Ti2CN (space group P-3m1), (10-10)-oriented surface, 7.8 Å thick
functional: r2SCAN meta-GGA
remark: doubtful: it includes the strain energy of another functional's geometry
specific surface energy: 2.60 J m-2